Calculated properties

LiTaNb2O8 (Cm)
functional: r2SCAN+D3(BJ)-ATM
remark: doubtful: it includes the strain energy of another functional's geometry
formation energy referenced to the Cm phases of LiNb3O8 and LiTa3O8: 8.165 meV per atom